Computed values

According to DFT-r2SCAN, AgZn2AlS4 [I-42m] (remark: the crystal is unstable) has a reaction energy for loss of solid sulfur of 0.63 eV per S atom.
According to DFT-r2SCAN, orthorhombic RbCu₂VS₄ [Ama2] has a reaction energy for loss of solid sulfur of 1.13 eV per S atom and a first-stage gravimetric sulfur release capacity of 10.9 %.
At the DFT-r2SCAN level, rhombohedral TlBiS₂ [R3̄m] shows a reaction energy for loss of solid sulfur of 0.84 eV per S atom and a first-stage gravimetric sulfur release capacity of 5.0 %.
At the r²SCANh level, orthorhombic YInS₃ [Pnma] (remark: the crystal is unstable) shows a reaction energy for loss of solid sulfur of 0.474 eV per S atom.
According to r²SCANh, monoclinic YS₂ [C2/m] has a reaction energy for loss of solid sulfur of -0.014 eV per S atom.
According to r²SCAN+rVV10, ScPS4 [P-1] has a reaction energy for loss of solid sulfur of 0.41 eV per S atom and a first-stage gravimetric sulfur release capacity of 39.3 %.
According to DFT-r2SCAN, orthorhombic Tl₂SnS₃ [Cmcm] (remark: the crystal is unstable) has a reaction energy for loss of solid sulfur of 0.47 eV per S atom.
According to DFT-r2SCAN, CuZn2GaS4 [I-42m] has a reaction energy for loss of solid sulfur of 1.24 eV per S atom and a first-stage gravimetric sulfur release capacity of 10.9 %.